Computed values

## CeO2 (Fm-3m), fluorite-type structure, in shear on (111) along [11-2], other stresses relaxed
DFT (r2SCAN) results
remark: past the first instability in r2SCAN
volume change (at 21% shear strain): 2.7 %
volume change (at 24.5% shear strain): 3.7 %
volume change (at 28% shear strain): 5.0 %
volume change (at 31.5% shear strain): 6.8 %
volume change (at 35% shear strain): 10.0 %

## tantalum metal (Im-3m), tensile axis ∥ [111], all other σij = 0
DFT (r2SCAN) results
remark: the structure may change to another form before the highest stress; past the first instability in r2SCAN
volume change (at 37.5% tensile strain): 14.6 %
volume change (at 40% tensile strain): 15.5 %
volume change (at 42.5% tensile strain): 15.8 %

## carbon (P6_3/mmc), graphitic phase, under uniaxial tensile stress along [0001]
r²SCAN+rVV10 results
volume change (at 1% tensile strain): 1.0 %
volume change (at 2.5% tensile strain): 2.5 %
volume change (at 5% tensile strain): 5.0 %
volume change (at 7.5% tensile strain): 7.5 %
volume change (at 10% tensile strain): 10.1 %
volume change (at 12.5% tensile strain): 12.6 %

## Pt (Fm-3m), in shear on (111) along [-1-12], other stresses relaxed
DFT (r2SCAN) results
remark: a lower, probably false magnetic state was set aside; past the first instability in r2SCAN
volume change (at 7% shear strain): 0.3 %
volume change (at 10.5% shear strain): 0.7 %
volume change (at 12.2% shear strain): 0.9 %
volume change (at 14% shear strain): 1.2 %
volume change (at 15.8% shear strain): 1.5 %
volume change (at 17.5% shear strain): 1.8 %

## metallic rhodium (Fm-3m), shear plane (111), shear direction [11-2], remaining stresses zero
DFT (r2SCAN) results
volume change (at 17.5% shear strain): 1.3 %

## copper (Fm-3m), uniaxial strain ⊥ (111), zero transverse strain
DFT (r2SCAN) results
remark: past the first instability in r2SCAN
volume change (at 15.8% tensile strain): 15.7 %
volume change (at 16.5% tensile strain): 16.5 %
volume change (at 18% tensile strain): 18.0 %
volume change (at 21% tensile strain): 21.0 %
volume change (at 24% tensile strain): 24.0 %
volume change (at 27% tensile strain): 27.0 %

## zirconium diboride (P6/mmm), structure type AlB2, shear plane (10-11), shear direction [-12-10], other σij = 0
DFT (r2SCAN) results
volume change (at 29.8% shear strain): 13.9 %

## silicon (Fd-3m), ordered substitutional alloy with In occupying 1/16 of the Si sites, cell formula Si15In, SG F-43m, charge 0, tensile axis [111], other σij = 0
DFT (r2SCAN) results
volume change (at 1% tensile strain): 0.4 %
volume change (at 2.5% tensile strain): 1.2 %
volume change (at 5% tensile strain): 2.6 %
volume change (at 7.5% tensile strain): 4.2 %
volume change (at 10% tensile strain): 6.0 %
volume change (at 12.5% tensile strain): 8.0 %

## gallium(III) arsenide (F-43m), (100) biaxial tension, equal in-plane strains, zero out-of-plane normal stress
DFT (r2SCAN) results
volume change (at 12% biaxial strain): 11.2 %
volume change (at 14% biaxial strain): 12.2 %
volume change (at 16% biaxial strain): 12.7 %
volume change (at 18% biaxial strain): 12.4 %
volume change (at 20% biaxial strain): 11.2 %
volume change (at 21.1% biaxial strain): 10.0 %

## MoSi2 (I4/mmm), C11b structure, in hydrostatic tension
DFT (r2SCAN) results
volume change (at 12% mean linear strain): 40.5 %
volume change (at 14% mean linear strain): 48.1 %

## molybdenum (Im-3m), uniaxial strain ⊥ (111), zero transverse strain
DFT (r2SCAN) results
remark: past the first instability in r2SCAN
volume change (at 33% tensile strain): 33.0 %
volume change (at 36% tensile strain): 36.0 %
volume change (at 39% tensile strain): 39.0 %
volume change (at 42% tensile strain): 42.0 %
volume change (at 45% tensile strain): 45.0 %
volume change (at 48% tensile strain): 48.0 %

## silicon carbide (P6_3mc), 4H, equibiaxial tensile strain in the (0001) plane, out-of-plane stress relaxed
DFT (r2SCAN) results
volume change (at 24% biaxial strain): 50.2 %
volume change (at 26% biaxial strain): 54.8 %

## niobium metal (Im-3m), shear plane (123), shear direction [11-1], remaining stresses zero
DFT (r2SCAN) results
remark: the structure may change to another form before the highest stress
volume change (at 1.92% shear strain): 0.0 %
volume change (at 2.4% shear strain): 0.0 %
volume change (at 3.5% shear strain): 0.1 %
volume change (at 7% shear strain): 0.1 %
volume change (at 10.5% shear strain): 0.2 %
volume change (at 14% shear strain): 0.4 %

## calcium fluoride (Fm-3m), CaF2 prototype, tensile axis ∥ [110], all other σij = 0
DFT (r2SCAN) results
volume change (at 1% tensile strain): 0.4 %
volume change (at 2.5% tensile strain): 1.0 %
volume change (at 5% tensile strain): 2.1 %
volume change (at 7.5% tensile strain): 3.4 %
volume change (at 10% tensile strain): 4.7 %

## AlN (P63mc), ordered alloy with Ge on 1 of 8 Al sites, wurtzite structure, neutral Al7GeN8 cell of symmetry P3m1, in tension along [0001], other stresses relaxed
DFT (r2SCAN) results
remark: run without spin, though a magnetic state lies lower at the highest stress
volume change (at 13.8% tensile strain): 9.6 %
volume change (at 14.4% tensile strain): 10.3 %
volume change (at 14.7% tensile strain): 11.6 %

## boron arsenide (F-43m), tensile axis ∥ [110], all other σij = 0
DFT (r2SCAN) results
volume change (at 1% tensile strain): 0.7 %
volume change (at 2.5% tensile strain): 1.9 %
volume change (at 5% tensile strain): 3.7 %
volume change (at 7.5% tensile strain): 5.6 %
volume change (at 10% tensile strain): 7.3 %
volume change (at 12.5% tensile strain): 9.0 %